First-principles data

Compound & Symmetry & System & Functional & Result \\
\hline
Au$_{3}$Ag$_{2}$In$_{3}$ intermetallic & No. 193 & Ni$_\text{Ag}$ defect, 1 in every 8 substituted & DFT-PBEsol & substitution energy E$_{sub}$ 0.55 eV \\
ordered K$_{2.5}$Li$_{0.5}$As & No. 166 & - & WC & formation energy from the elements -0.46 eV per atom \\